Task: estimate the r2SCAN result for a V_O–H complex near the a-Al2O3/bixbyite In2O3(001) interface (4.7 Å into the bixbyite In2O3 from interface 1) (remark: one site in one model; the passivant doesn't stay bonded at the defect; its depth differs with its charge; not checked against measurements).
Answer: binding energy (positive if bound) relative to interstitial H 7.3 Å into the bixbyite In2O3 (Fermi level at the VBM of bixbyite In2O3) -0.48 eV and binding energy (positive if bound) relative to interstitial H 7.3 Å into the bixbyite In2O3 (Fermi level at mid-gap of bixbyite In2O3) -0.48 eV